| crystal | space group | case | functional | remark | result |
|---|---|---|---|---|---|
| amorphous In-Ga-Zn-O (In:Ga:Zn = 1:1:2) | - | O atom (bonded to 2 In and 2 Zn; 3.03 Å from the defect) at interstitial H (charge +1; as a hydroxyl; nearest metals Ga at 2.4 Å, Zn at 2.5 Å, Zn at 2.6 Å, Zn at 2.8 Å and Ga at 2.9 Å) | HSE06 on r2SCAN geometries | such values missed their lab check; a learned potential made the glass | oxygen-17 quadrupolar coupling C_Q -2.62 MHz |
| aluminum at the Σ3 (111) coherent twin boundary with a [1$\bar{1}$0] tilt axis in fcc copper | - | on Cu sites, solute coverage 1.51 atoms/nm² | DFT-r2SCAN | the solute's site lies off the boundary plane | closest Al-Cu approach 2.54 Å; net Bader charge of the Al solute atom 1.75 e; solute-induced expansion normal to the boundary (relative to the clean boundary) 0.02 Å |
| underdense amorphous InGaZnO$_{4}$ of density 4.75 g/cm³ | - | O atom (bonded to 1 In, 1 Ga and 1 Zn; to 2 In, 1 Ga and 1 Zn without the defect; 3.82 Å from the defect) at an O vacancy (charge +2; the missing O was bonded to 3 In and 1 Ga; nearest metals In at 2.0 Å, Ga at 2.2 Å, In at 2.4 Å, In at 2.8 Å and Zn at 3.5 Å) | HSE06 on r2SCAN geometries | such values missed their lab check; a learned potential made the glass | oxygen-17 quadrupolar coupling C_Q 4.82 MHz |
| an isolated pair of neutral Ar and Cr atoms | - | lowest electronic state found, classical scattering by the repulsive part of the potential, by centre-of-mass energy | scalar-relativistic r2SCAN | not checked against measurements | σ$_{MT}$(E = 100 eV) 3.30 Å²; σ$_{MT}$(E = 300 eV) 1.88 Å²; σ$_{MT}$(E = 1000 eV) 0.943 Å²; σ$_{MT}$(E = 3000 eV) 0.435 Å² |
| gaseous Ti(OiPr)3⁺ | - | singlet, cation of: triisopropoxotitanium | ωB97X-D3(BJ) | - | Hirshfeld partial charge on titanium 0.91 e; Hirshfeld charge on each isopropoxo ligand 0.03 e |
| a free-standing (100) film of 6 cation layers cut from polar orthorhombic (Pca21) ZrO2 | - | polar axis c, with 2 × (O replaced by 2 F) on each face per 26 Å² cell | r2SCAN+rVV10 | not checked against measurements | percentage change from bulk in the separation of cation layers 1 and 2 (labelled from the surface inwards, mean of upper and lower faces) 1.0 %; percentage change from bulk in the separation of cation layers 2 and 3 (labelled from the surface inwards, mean of upper and lower faces) 0.0 %; percentage change from bulk in the separation of cation layers 3 and 4 (labelled from the surface inwards, mean of upper and lower faces) 0.0 % |
| α-quartz SiO2(0001) with 9.7 geminal silanols per nm² | - | etch step (*O)2Si(OH)2 + H3PO4(g) → (*O)Si(OH)2(OPO(OH)2) + *OH (H3PO4 breaking the Si-O back bond), 1.44 nm² cell | transition-state theory on r2SCAN+rVV10 | this method missed its lab check on barriers | log10 reaction rate (s⁻¹ per free site, from gas, 1 Torr, 250 °C) -8.9; log10 reaction rate (s⁻¹ per free site, from gas, 1 Torr, 600 °C) -5.7; log10 of the rate constant in s⁻¹ for reaction from the adsorbed state at 25 °C -19.1; log10 of the rate constant in s⁻¹ for reaction from the adsorbed state at 250 °C -6.1; log10 of the rate constant in s⁻¹ for reaction from the adsorbed state at 600 °C 0.8 |
| HfO$_{2}$-on-SiO$_{2}$ dielectric stack on the (001) surface of silicon | - | O atom (bonded to 2 Si at 1.64 to 1.68 Å with an angle of 126°; 2.7 Å from the defect's centre; 1.8 Å into the amorphous SiO2 from the SiO2/HfO2 interface nearest the channel's lower face) at an O vacancy (charge 0; 1.3 Å into the amorphous SiO2 from the Si/SiO2 interface at the channel's lower face) in a stack | HSE06 ΔSCF | atoms' shifts narrowly missed their lab check; one small model of the interface | ΔBE of O 1s (reference: mean line inside the a-SiO$_{2}$ on top of the channel, defect absent) -0.11 eV |
| gaseous GeMeCl2 | - | name: dichloro(methyl)germanium | CCSD(T)//ωB97X-D3(BJ) | not checked against measurements | ionisation energy (vertical) 8.77 eV; adiabatic IE 7.65 eV; E(neutral) − E(anion) with both at the neutral equilibrium geometry 2.07 eV; AEA 2.91 eV; vertical detachment energy of the anion 3.56 eV |
| Cl occupying an interfacial Si site in the coincidence-matched Si-terminated CoSi$_{2}$(111)/N-terminated WC-type TaN(0001) heterostructure | - | one solute atom per 0.86 nm², with TaN strained -2.2% and -2.2% to fit a 7:12 surface-cell match at 10.9° rotation | RPBE | not checked against measurements; an idealized interface, with no sites tried inside the TaN; a lower structure may exist; the clean interface may be only metastable | solute binding energy at the most stable site relative to a substitutional site in bulk CoSi$_{2}$, negative if bound -1.14 eV |
| symmetric tilt grain boundary (115)[1$\bar{1}$0] of C11b-type WSi$_{2}$ | - | - | DFT-r2SCAN | - | minimum Si-Si distance 2.30 Å; closest Si-W approach 2.48 Å; minimum W-W distance 2.65 Å |
| a-InGaO (In:Ga = 1:5) | - | O atom (bonded to 1 In and 2 Ga; 3.24 Å from the defect) at interstitial H (charge +1; as a hydroxyl; nearest metals Ga at 2.4 Å, Ga at 2.5 Å, In at 2.5 Å, Ga at 2.8 Å and Ga at 2.9 Å) | DFT-r2SCAN | not checked against measurements; a learned potential made the glass; without the cell's charged background, about 0.2 eV higher per unit of positive charge; with the core hole its sign may differ | initial-state oxygen 1s core-electron binding energy minus its mean value in the film without defects 0.14 eV; initial-state O 1s core-level binding energy shift relative to the same atom in the defect-free structure 0.49 eV |
| one NH$_{3}$ molecule on free-standing nanoporous monolayer h-BN (one six-atom ring removed, 6 rim atoms each terminated by one H) | - | - | r2SCAN+rVV10 | r2SCAN+rVV10 missed its lab check on the few such cases measured; the molecule pulls one of the sheet's atoms from its place; one such state, which may not be the lowest | energy relative to the free gas (chemisorbed) -0.38 eV |
| ZrC | Fm-3m | Ru migration by the vacancy mechanism, on Zr's site, paired with a vacancy of Zr | optB86b-vdW on r2SCAN geometries | the same calculation in r2SCAN missed its lab check; a lower resting form isn't counted; a lower path may be missing | activation energy of diffusion at a fixed vacancy concentration 2.81 eV |
| dissociative electron ionisation of an isolated WCl$_{5}$(NCO) molecule into WCl$_{5}$⁺, neutral NCO and 2 outgoing electrons | - | - | B2GP-PLYP-D3(BJ)//ωB97X-D3(BJ) | not checked against measurements | thermochemical reaction threshold ΔE(0 K) 11.39 eV |
| a-Si$_{3}$N$_{4}$ with 4.3 NH$_{2}$/nm² and 4.3 NH/nm² | - | bis(cyclopentadienyl)dimethylhafnium adsorbed, surface cell area 1.16 nm² | optB88-vdW//r2SCAN+rVV10 | not checked against measurements; one patch of a glass that a learned potential made; the slab has a lower form | energy of molecular adsorption, with negative values meaning bound -0.98 eV |
| interstitial H in a non-crystalline In-Ga-Zn mixed oxide (In:Ga:Zn = 2:3:1 by moles of metal) | - | - | HSE06 + transition-state theory with r2SCAN prefactors | a learned potential made the glass; the activation energy is too high, to judge by measurements | inter-sample standard deviation of the diffusivity activation energy, charge state +1, between 100 and 400 °C 0.15 eV |
| gas-phase reaction Ir(EtCp)(cod) → Ir(cod) + EtCp | - | cod: 1,5-cyclooctadiene | ωB97M-V//PBE0-D3(BJ) | not checked against measurements | bond dissociation enthalpy at 298 K 481.6 kJ mol⁻¹; reaction Gibbs free energy at 298 K and 1 bar 415 kJ mol⁻¹; reaction Gibbs free energy at 500 K and 1 bar 368 kJ mol⁻¹; reaction Gibbs free energy at 700 K and 1 bar 322 kJ mol⁻¹ |
| the aqueous cleavage of the Si-N bond of SiF3-N(SiH3)2 (a cluster model of silicon nitride) by water (helped by H2SO4) | - | 3 further explicit waters, etchant at 1 mol/L, its parts already together, associative path | ωB97M-V/C-PCM//B3LYP-D4 | this method missed its lab check; the change with temperature is unreliable; ωB97M-V's Si-N barriers are far below those from measured etch rates | log10 k (Eyring, per bond, k in s⁻¹, 80 °C, 1 M preassociated etchant) 3.2; log10 k (Eyring, per bond, k in s⁻¹, 160 °C, 1 M preassociated etchant) 3.0 |
| gaseous RhMe2⁻ | - | singlet, anion of: dimethylrhodium | r2SCAN-D4//ωB97X-D3(BJ) | - | singlet–triplet electronic energy gap (E$_{T}$ − E$_{S}$) 0.62 eV |
| removal of one chlorine atom from an isolated GeFCl molecule to leave GeF | - | - | PBE0-D3(BJ)//ωB97X-D3(BJ) | not checked against measurements | bond dissociation energy D_0 4.22 eV |
| amorphous carbon-doped silicon oxide (SiCOH) with a methyl/Si molar ratio of one third (represented by Si$_{30}$C$_{10}$O$_{55}$H$_{30}$) | - | reaction Si-O + H2 → Si-H + H-O of one molecule with one Si-O bond, one site chosen for a low-lying TS, d(Si–O) = 1.63 Å, ∠Si–O–Si = 126°, 4 O on the attacked Si, 2 Si on the leaving O | r2SCAN on r2SCAN+rVV10 geometries | barely checked against measurements; the glass is a bond-switching model; probably about 0.2 eV too low, to judge by coupled cluster on molecules | saddle-point energy (isolated molecule + pristine glass taken as zero) 2.25 eV; activation barrier ΔE‡ referenced to the molecule's most stable precursor state at the bond 2.28 eV |
| amorphous In-Ga-Zn oxide (In:Ga:Zn = 1:3:2) | - | Ga atom (with a share of the trapped electrons; neighbours O at 1.80, 1.86 and 1.96 Å; nearest metal Ga at 2.47 Å; 1.45 Å from the defect) at an O vacancy (charge 0; the missing O was bonded to 3 Ga; nearest metals Ga at 1.4 Å, Ga at 1.7 Å, Ga at 2.1 Å, Ga at 3.5 Å and Ga at 3.5 Å) | HSE06 on r2SCAN geometries | such values missed their lab check; a learned potential made the glass | ⁷¹Ga C_Q 21.2 MHz; η$_{Q}$ 0.58 |
| O vacancy holding one H in amorphous In-Ga oxide (In:Ga = 3:1) | - | mean over sites, E$_{F}$ = E$_{c}$, versus ½O$_{2}$ and ½H$_{2}$ | HSE06 (relaxed in HSE06) | a learned potential made the glass; not checked against measurements; some of its traps are shallow in r2SCAN, and may ionise in a larger cell | formation energy at charge -1 4.87 eV |
| bixbyite In2O3 | Ia-3 | Ga on In's site next to a vacancy of In, charge 0, spin 1/2, on the In site with 6 O at a mean 2.19 Å and the In site with 6 O at a mean 2.19 Å, about C1 symmetry, nucleus: In with 6 O at 2.13 to 2.44 Å, 3.28 Å from the atom with the most spin | r2SCAN on HSE06 geometries | the isotropic part lacks core polarization | ¹¹⁵In isotropic hyperfine constant -39.0 MHz; ¹¹⁵In anisotropic HF coupling A$_{aniso}$ (A∥ = A$_{iso}$ + 2A_aniso) 0.59 MHz |
| adsorbed SiI$_{4}$ on the clean (001) surface of C54-TiSi$_{2}$ | - | not dissociated, surface concentration 0.64E14 cm-2 | r2SCAN+rVV10 | partly dissociated, with a bond stretched by over 18%; the thin slab distorts; the surface is metastable, as it has a lower form; at best metastable, as a reacted form is lower in r2SCAN+rVV10; a bond of the surface opens | surface distortion energy 0.32 eV; adsorbate preparation energy 2.79 eV; interaction energy of the deformed adsorbate and surface -6.57 eV; change in nonlocal dispersion energy on adsorption -0.71 eV; zero-point vibrational energy difference upon adsorption -0.02 eV; highest harmonic wavenumber of the adsorbate 302 1/cm |
| gaseous P2 | - | name: diphosphorus | PBE0-D3(BJ)//ωB97X-D3(BJ) | - | ionisation energy (vertical) 10.51 eV |
| one V atom on free-standing monolayer 1H-MoS2 with a 21.8° tilt boundary of pentagons and heptagons, with S-S bonds | - | where it lands, in a periodic sheet of 120 atoms | r2SCAN+rVV10 | the cell has a second, opposite boundary | E$_{HOMO}$ vs. vacuum level on the side with the atom -5.42 eV; bottom empty electronic level, measured from the vacuum level on the side where the atom sits -5.36 eV |
| free-standing HfO$_{2}$ slab (parent phase: polar orthorhombic Pca21, orientation: (011), cation layers: 8) | - | polar axis [001], O → N on the + face and O → F on the − face, 1 each per 37 Å² | one-shot HSE06 on r2SCAN+rVV10 orbitals and geometries | this method missed its lab check; the k-mesh can miss a band edge | ionisation energy I from bulk E$_{v}$ at the surface with positive bound charge 7.21 eV; E$_{vac}$ − E$_{VBM}$(bulk) at the negative polar surface 7.39 eV |
| K adatom defect on a suspended 1T-SnS$_{2}$ monolayer | - | - | dielectric-dependent range-separated hybrid r2SCAN | - | stable charge state at midgap Fermi level 1 e; maximum stable defect charge q$_{max}$ 1 e; smallest stable q (signed) -1 e |
| gas-phase reaction HfF3 → HfF2 + F | - | - | a collision-limit estimate on ωB97M-V//PBE0-D3(BJ) with Lindemann falloff | not checked against measurements | log k upper limit (base 10, k in s⁻¹) at 300 °C and 100 Pa N$_{2}$ -43.6 |
| Mo | Im$\bar{3}$m, #229 | N hopping between interstitial positions | DFT-r2SCAN | this method missed its lab check on diffusivities | classical energy barrier to three-dimensional migration (no ZPE) 0.82 eV; 3D migration energy barrier E$_{m}$ with zero-point correction 0.81 eV |